crystal	space group	system	theory	remark	result
hexagonal Mn2Ge	P63/mmc, hexagonal	+1% biaxial strain parallel to (0001)	LDA	-	calculated band gap Eg 0.00 eV
L10 TaIr	-	-	LDA	-	elastic stiffness coefficient c13 246.0 GPa; elastic stiffness coefficient c33 536.8 GPa; elastic stiffness coefficient c44 162.4 GPa; Hill-averaged Poisson ratio 0.328; longitudinal sound velocity vl (polycrystalline) 4.921 km s⁻¹; transverse sound velocity vt of the polycrystalline aggregate 2.492 km s⁻¹
hexagonal V4InZnC2	P-6m2, hexagonal	-	r²SCAN+D3(BJ)-ATM	-	volume 12.4 Å³/atom
orthorhombic Cu6SnWSe4S4	Imm2, orthorhombic	+2.4% (010) biaxial strain, out-of-plane dimension fixed	DD-RSH-CAM	-	calculated band gap Eg 1.79 eV
monoclinic Ag2CO3	-	-	CAM-B3LYP	doubtful: it relaxed to a cell whose proportions differ from the given one's by over 8%	calculated minimum vertical band gap 6.154 eV
orthorhombic KAu	Cmcm, orthorhombic	-	r2SCAN	-	heat of formation -0.34 eV atom⁻¹
MgAg2Te2	P-3m1	-	vdW-DF3-opt2	-	incompressibility 53 GPa
orthorhombic Hg2ZnSeTe2	Imm2, orthorhombic	under 4.5 GPa pressure	HSE06	-	calculated band gap Eg 0.59 eV
tetragonal MgAg2GeS4	I-4, tetragonal	-	PBEsol	-	elastic stiffness coefficient c13 57.15 GPa; elastic stiffness coefficient c33 78.78 GPa; elastic stiffness coefficient c44 21.97 GPa; Hill-averaged Poisson ratio 0.377; longitudinal sound velocity vl (polycrystalline) 4.564 km s⁻¹; transverse sound velocity vt of the polycrystalline aggregate 2.029 km s⁻¹
HgInBiSe	R3m	-	r2SCAN	-	DOS near EF (about ±0.2 eV) 0.072 states/eV per atom
3R-MoSe2	-	[0001] axis strained uniaxially by -0.8%	r²SCAN+D3(BJ)	-	volume 20.3 Å³/atom
DyTi2Co2	Fmmm	-	MACE-MPA-0 (machine-learned potential)	-	volume 17.1 Å³/atom